DFT results

- SrGe2O4 (space group No. 14): r²SCAN ρ 4.38 g/cm^3, crystal binding energy relative to isolated atoms 5.14 eV atom⁻¹
- Mn7As3 (space group No. 5): r2SCAN+rVV10 ρ 6.16 g/cm^3, signed distance to the hull of all other phases (positive above) 176 meV per atom, crystal binding energy relative to isolated atoms 3.51 eV atom⁻¹, DOS at the Fermi level 0.49 per eV per atom
- LiY (space group No. 11): r²SCAN ρ 2.90 g/cm^3, signed distance to the hull of all other phases (positive above) 27 meV per atom, crystal binding energy relative to isolated atoms 2.82 eV atom⁻¹, DOS at the Fermi level 0.66 per eV per atom
- Cs2BaFeI5F (space group No. 8): r2SCAN+U ρ 4.42 g/cm^3, signed distance to the hull of all other phases (positive above) 97 meV per atom
- CaZnSiP2Te (space group No. 160): r²SCAN ρ 3.94 g/cm^3, crystal binding energy relative to isolated atoms 3.42 eV atom⁻¹, DOS at the Fermi level 0.199 per eV per atom
- HfSnN2 (space group No. 166): r²SCAN ρ 9.66 g/cm^3, signed distance to the hull of all other phases (positive above) 418 meV per atom, DOS at the Fermi level 0.06 per eV per atom
- Zn3HfO5 (space group No. 62): r²SCAN ρ 7.17 g/cm^3, crystal binding energy relative to isolated atoms 5.09 eV atom⁻¹
- Li2C2O4·8H2O (space group P-1): r2SCAN+rVV10 ρ 1.76 g/cm^3
- CaTc(BO3)2 (space group No. 148): r²SCAN ρ 3.96 g/cm^3, signed distance to the hull of all other phases (positive above) 15 meV per atom, crystal binding energy relative to isolated atoms 6.32 eV atom⁻¹
- NdTiTe3 (space group No. 62): r2SCAN+rVV10 ρ 6.94 g/cm^3, signed distance to the hull of all other phases (positive above) 40 meV per atom, DOS at the Fermi level 0.19 per eV per atom
- TaMn3Pd12 (space group No. 123): r²SCAN ρ 11.26 g/cm^3, signed distance to the hull of all other phases (positive above) 11 meV per atom, crystal binding energy relative to isolated atoms 4.59 eV atom⁻¹, DOS at the Fermi level 0.52 per eV per atom
- CoInO3 (space group No. 159), without spin polarization: r2SCAN+U ρ 6.97 g/cm^3
- ScCr2Co (space group Imma): r²SCAN ρ 6.02 g/cm^3, signed distance to the hull of all other phases (positive above) 50 meV per atom, crystal binding energy relative to isolated atoms 4.03 eV atom⁻¹, DOS at the Fermi level 0.27 per eV per atom
- ZrCo3Rh4 (space group No. 139): r²SCAN ρ 10.27 g/cm^3, signed distance to the hull of all other phases (positive above) 142 meV per atom, crystal binding energy relative to isolated atoms 5.44 eV atom⁻¹, DOS at the Fermi level 0.73 per eV per atom
- NiN2O2F4 (space group Pnnm): r2SCAN+rVV10 ρ 3.16 g/cm^3, signed distance to the hull of all other phases (positive above) 25 meV per atom, crystal binding energy relative to isolated atoms 3.74 eV atom⁻¹
- TiVN2 (space group R-3m): r²SCAN ρ 5.68 g/cm^3, signed distance to the hull of all other phases (positive above) 27 meV per atom, crystal binding energy relative to isolated atoms 6.35 eV atom⁻¹, DOS at the Fermi level 0.12 per eV per atom